Calculated properties

C diffusion along the coincidence interface of Ir(111) with N-terminated wurtzite AlN(000-1), matched at 4:3 surface cells, rotated by 30°, AlN strained by 1% and 1% by DFT (r2SCAN) (remark: this method missed its lab check; an idealized interface) => segregation energy from its most stable site in bulk Ir (negative if bound) -1.71 eV
CCHN adsorbed on Co/Si-terminated CoSi2(110) by rev-vdW-DF2 => shortest bond from adsorbate C to surface Si 1.84 Å, shortest bond from adsorbate C to surface Co 1.89 Å, shortest bond from adsorbate N to surface Si 1.81 Å, C-C bond length within the adsorbate 1.38 Å, C-H bond length within the adsorbate 1.10 Å, C-N bond length within the adsorbate 1.38 Å
2×1-reconstructed Si(100) slab with both atoms of every dimer singly Cl-terminated, O atom (in CH2O; bonded to C, and to Si of the surface) of reacted HCHO (inserted into a surface Si-Si bond), adsorbate coverage of 0.85 per nm² by HSE06 ΔSCF on r2SCAN+rVV10 geometries (remark: not checked against measurements; other products may be lower) => core-level O 1s binding-energy shift (relative to O bonded to C in gaseous HCHO) -2.08 eV
otherwise H-terminated Ge(110), reaction AsH2* + H* → AsH* + H2(g) (elimination from an adsorbed fragment; the group's H leaves with the other site's H) at two bonded surface atoms (Ge-AsH2 and Ge-H), surface cell area 1.36 nm² by HSE06-D3(BJ)//r2SCAN+rVV10 (remark: not checked against measurements) => activation barrier 1.81 eV, overall barrier (largest rise from any state to a later one, desorption included) 1.81 eV
*H2O + *Cl → *HCl + *OH on the mixed Si/Ti-terminated Ti5Si3(0001) surface by r2SCAN+rVV10//rev-vdW-DF2 (remark: the same calculation in rev-vdW-DF2 missed its lab check; run without spin, with rev-vdW-DF2's change with spin added; the program warned about an electronic state) => activation barrier from the separately adsorbed reactants 1.38 eV
TaI on Al3Ta(110) with Al termination and an C precoverage of 9.3 per nm², 1.4 nm² surface supercell by r2SCAN+rVV10//rev-vdW-DF2 (remark: the same calculation in rev-vdW-DF2 missed its lab check on clean surfaces; the surface itself rearranges; the layer rearranges into a lower form than its reference; the layer has a lower arrangement that the search missed; the search may have missed a lower arrangement of the layer; may include a further rebuilding of the surface) => formation energy (against Ta(s), HI(g) and H2(g)) -2.41 eV, change in adsorption energy from the clean surface (positive if weaker) -2.21 eV
β-silicon nitride, substitutional Ir impurity at the Si site (Ir_{Si}), charge 0, spin 1/2, about Cs symmetry, nucleus: Ir with 5 N at 1.86 to 2.49 Å, part of the defect and with the most spin by PBEsol on HSE06 geometries (remark: transition-metal guests' couplings missed their lab check; much of the isotropic part may be the PAW potential's error; the PAW potential made test molecules' isotropic parts too large; the orbital term is left out, and may be large; the isotropic part lacks core polarization) => isotropic ¹⁹³Ir hyperfine coupling a -23.3 MHz
GaInTe3 quintuple layer of α-In2Se3 type (Te-In-Te-Ga-Te from the top), AbCaB (6-fold/6-fold, centred middle anion) vs. polar phase with 4-fold metal at bottom, cell fixed at the polar one by r2SCAN+rVV10 (remark: not checked against measurements; the gap closes away from the polar form, so it's sensitive to the k-mesh) => energy relative to the polar form 512.68 meV per 5-atom cell
SiH(CH3)3 on F-precovered Ru(0001) (11.8 F/nm²), 1.02 nm² surface supercell by rev-vdW-DF2 => net Bader charge on the adsorbate 0.40 e, work function change on adsorption -1.14 eV, highest harmonic wavenumber of the adsorbate 3074 cm-1
SiH3N(CH3)2(ads) → SiH2N(CH3)2(ads) + H(ads) on acac-precovered (1.9 nm⁻²) Ni/Si-terminated NiSi(111), 1.54 nm² cell, acac: acetylacetonate by r2SCAN+rVV10//rev-vdW-DF2 (remark: the same calculation in rev-vdW-DF2 missed its lab check on clean surfaces' barriers; the saddle has no imaginary mode on a rigid slab; it binds differently on the clean surface; the clean surface's cell may differ in width; the clean surface's value is doubtful) => energy of the transition state less that on the clean surface, both relative to the gas 1.04 eV
wurtzite gallium nitride (No. 186), complex of a missing Ga atom and a substitutional P impurity at the N site (V_{Ga}–P_{N}), total magnetic moment 1 μB for q = 0 and 0 μB for q = -1 by DD-r2SCAN (remark: the same atoms are lower as another defect; it has rearranged away from the named sites) => mass-weighted displacement ΔQ between the charge states (0/-1) 9.84 amu^½ Å, largest displacement of an atom between the charge states (0/-1) 1.16 Å
aqueous conversion of [Ce(SO4)(OH)(H2O)7]⁺ (capped square antiprismatic, singlet, ligand bound by 1 sulfuryl O) to [Ce(SO4)(OH)(H2O)5]⁺ (square antiprismatic, singlet, ligand bound by 2 sulfuryl O), balanced by liquid water; ligand, in any protonation state: sulfate by ωB97M-V/SMD//B3LYP-D4 with 12 explicit outer waters and a learned potential's vibrations (remark: not checked against measurements; unsure by about 10 kJ/mol) => standard Gibbs energy change at 25 °C 10.0 kJ/mol
clean Ir(111) surface, surface Ir atom (bonded to 9 Ir, and to C of the adsorbate; 0.1 Å above the adsorbate-free surface's top heavy atom) beside the adsorbed product of the step AlMe2(OiPr) → AlMe(OiPr)* + Me*, adsorbate coverage of 0.98 per nm² by RPBE ΔSCF on r2SCAN+rVV10 geometries (remark: its lab check passed, but had no case like this; the product may have lower forms) => core-level Ir 4f7/2 binding energy (from the Fermi level, calibrated to one measured line) 60.50 eV, core-level Ir 4f7/2 binding-energy shift (relative to the substrate's own line) -0.30 eV
the reaction AlI3* → AlI2* + I* on Al/Ni-terminated NiAl(110) precovered with 3.0 Me-amd per nm², 1.64 nm² cell, Me-amd: N,N'-dimethylacetamidinate by rev-vdW-DF2 (remark: this method missed its lab check on clean surfaces' barriers; any barrier to entering the layer is left out; no saddle, as the path falls straight to the products) => energy of the proposed path's top relative to the gas-phase reactant -0.41 eV
MgO (magnesium oxide) (No. 225), substitutional Cr impurity at the Mg site (Cr_{Mg}), total magnetic moment 2 μB for q = +2 and 3 μB for q = +1 by HISS (remark: the carrier changes its orbital on the way; such barriers missed their lab check, and real ones can be far lower) => Marcus capture barrier (hole capture at charge +1) 0.06 eV
O on N's site with added H near the interface of pseudomorphic Al0.25Ga0.75N on GaN(0001), 3.4 Å into the Al0.25Ga0.75N from interface 1, the Ga face, (0001), of GaN against Al0.25Ga0.75N by hybrid DFT (HSE06) (remark: one site in one model; not checked against measurements) => binding energy (positive if bound) relative to a free H atom (charge +1 before and after) -0.60 eV, binding energy (positive if bound) relative to a free H atom (Fermi level at the CBM of GaN) 1.10 eV
bare wurtzite ZnO(10-10), ordered monolayer of the carboxylic acid C9H18O2 (R-COOH → RCOO* + H*, R = octyl, H* on a surface anion), 2.98 molecules per nm², 1 per cell by BEEF-vdW on rev-vdW-DF2 geometries (remark: not checked against measurements) => reaction energy per molecule (from the uncoated surface and the gas, negative if favourable) -2.68 eV
ordered Hf0.5Zr0.5O2 (No. 65), substitutional Be impurity at the Hf site (Be_{Hf}) by DFT (r2SCAN) (remark: this charge state isn't settled) => local moment on the Be atom (charge +1, in its PAW sphere) 0.00 μB
gas-phase insertion TaH3Cp2 + SiF2 → TaH2(SiHF2)Cp2 by transition-state theory with Eckart tunneling on PW6B95-D3(BJ)//ωB97X-D3(BJ) (remark: the same calculation in ωB97M-V missed its lab check on rates; overstated, as the saddle lies below the reactants; may be far slower at low pressure) => log10 of the rate constant in cm³ molecule⁻¹ s⁻¹ (100 °C, high-pressure limit) -10.9, log10 of the rate constant in cm³ molecule⁻¹ s⁻¹ (200 °C, high-pressure limit) -11.8, log10 of the rate constant in cm³ molecule⁻¹ s⁻¹ (300 °C, high-pressure limit) -12.3, log10 of the rate constant in cm³ molecule⁻¹ s⁻¹ (400 °C, high-pressure limit) -12.7
alpha-cristobalite SiO2 (101) surface carrying 4.9 × 10¹⁴ single silanols/cm², band of the C-C stretch of CH bonded to two C and Ru (mixed with the bend of CH bonded to two C and Ru; the higher in wavenumber of 2 such; 2 modes per cell) at the reacting site before the step O-Ru(C5H5)(CO)2* + H2O → O-Ru(OH)(CO)2* + CpH (earlier: RuCpEt(CO)2 binds at O-H and loses Et as C2H6), 1.6 nm² supercell by DFT (PBEsol) (remark: not checked against measurements) => infrared intensity (per cell, field normal to the surface) 0.4 km/mol
product complex of the gas-phase protolysis Co(EtCp)2 + HCl → Co(EtCp)Cl + EtCpH, doublet; EtCpH: 1-ethylcyclopentadiene by PBE0-D3(BJ)//ωB97X-D3(BJ) (remark: not checked against measurements) => enthalpy at 298 K relative to the separated reactants -32.9 kJ/mol
Co (cobalt) (No. 194), fully relaxed (11-20)[0001] shear deformation by DFT (PBEsol) (remark: past the first instability in PBEsol) => true shear stress (at 12.2% shear strain) 10.9 GPa, true shear stress (at 14% shear strain) 11.5 GPa, true shear stress (at 15.5% shear strain) 11.7 GPa, true shear stress (at 17.5% shear strain) 11.4 GPa, true shear stress (at 21% shear strain) 8.29 GPa
bilayer of α-In2Se3-type Al2Se3 (fourfold side down) on α-In2Se3-type Al2Se3 (fourfold side up) sliding from AcBbA BcCaB to AcBbA CaAbC stacking, bottom-up stacking notation, uppercase anions by optB86b-vdW (remark: not checked against measurements; sensitive to the choice of valence shells) => interlayer binding energy 19.14 meV/Å², peak interlayer shear stress 265 MPa
a-Ti60W15N25, quenched from the melt by r2SCAN on PBEsol geometries (remark: a learned potential made the glass) => rough share of the projected density of states at the Fermi level (on Ti) 80 %, rough share of the projected density of states at the Fermi level (on W) 18 %, rough share of the projected density of states at the Fermi level (on N) 2 %
Ni substituting for one Si atom at a depth of 2.3 Å in Mo/Si-terminated tetragonal MoSi2(110) by rev-vdW-DF2 (remark: this method missed its lab check on pure metals) => substitution energy (Ni taken from ferromagnetic solid Ni, Si returned to solid Si) 1.52 eV, segregation energy (from the like site 4.5 Å deep, negative if this site is favored) -0.21 eV
MoC (molybdenum monocarbide) (No. 187), (10-10) cleavage, isostructural with WC, split between atomic planes initially 1.68 Å apart, exposing C on one face and Mo on the opposite face by r2SCAN+rVV10 on r2SCAN geometries (remark: not checked against measurements) => relaxed work of separation (both faces together, in the 1×1 cell) 7.46 J/m², rigid work of separation (both faces together, unrelaxed) 8.46 J/m², peak traction (in rigid separation, estimated at r2SCAN's peak opening) 60.1 GPa
wurtzite-phase Al0.67Sc0.33N(0001) layer between two molybdenum (110) contacts held at the same potential, 8 cation planes thick, ordered alloy with zigzag chains of the rarer cation, bcc Mo strained to fit the film, abrupt single-domain model, with 1/3 N added for each outermost cation at its top interface, at the top electrode by TASK on r2SCAN+rVV10 geometries (remark: the same calculation in r2SCAN+rVV10 missed its lab check; an electrode reconstructed; includes any change in the interface's bonding) => change in the electron barrier on polarization switching (pointing away from the electrode minus toward it) -0.40 eV
reduced-density amorphous InGaZnO4 (ρ = 5.24 g cm⁻³), Ga atom (neighbours O at 1.82, 1.90, 1.91 and 2.31 Å; H at 1.64 Å; nearest metal In at 3.02 Å; 1.64 Å from the defect) at an O vacancy holding two H (charge 0; as two H on metals; the missing O was bonded to 1 In, 1 Ga and 1 Zn; nearest metals Ga at 1.7 Å, Zn at 2.0 Å, In at 2.6 Å, Zn at 3.0 Å and In at 3.6 Å) by DFT (r2SCAN) (remark: not checked against measurements; a learned potential made the glass; includes a lasting rearrangement of the glass; with the core hole its sign may differ) => initial-state Ga 1s binding-energy shift (relative to its element's mean in the defect-free film) 0.45 eV, initial-state Ga 1s binding-energy shift (relative to the same atom without the defect) 0.69 eV
hydrogenated amorphous Si network (H12Si108) in which 10% of the atoms are H, reaction Si-Si + H2S → Si-SH + H-Si of one molecule with one Si-Si bond, at one 2.29 Å bond picked as typical, with the attacked Si bonded to 1 H and 3 Si, and the leaving Si to 4 Si at angles of 103°, 113° and 123° to the bond, with the molecule beside it, before it reacts by r2SCAN+rVV10 (remark: a learned potential made the glass) => Bader charge of the attacked Si 0.39 e, Bader charge of the leaving Si -0.06 e, Bader charge of the molecule's S 0.09 e, Bader charge of the transferred H -0.05 e
monoclinic zirconia (No. 14), Ta at an interstitial site (Ta_{i}) by DD-RSH-CAM (remark: a lower state may be missing; a further charge may be stable; this method missed its lab check) => lowest stable charge -1 e
transition state of the gas-phase ligand exchange Mo((CH3)3CN)2(N(CH3)2)2 + BH3 → MoH((CH3)3CN)2(N(CH3)2) + BH2N(CH3)2, step 2 of the 2-step path with 2S+1 = 1 by ωB97X-D3(BJ) => Mo-N distance (bond that the reaction breaks) 2.99 Å, Mo-N Mayer bond order (bond that the reaction breaks) 0.05, B-H distance (bond that the reaction breaks) 1.92 Å, B-H Mayer bond order (bond that the reaction breaks) 0.15, Mo-H distance (bond that the reaction forms) 1.73 Å, Mo-H Mayer bond order (bond that the reaction forms) 0.81
NbN (P-6m2), F trapped at a vacancy of Nb, F next to 2 Nb and 4 N, including the vacancy's formation, F taken from HF with release of H2, removed Nb referred to the pure element by PBEsol on rescaled r2SCAN geometries (remark: not checked against measurements) => solution energy (without zero-point energy) 4.44 eV, solution energy (with zero-point energy from r2SCAN) 4.41 eV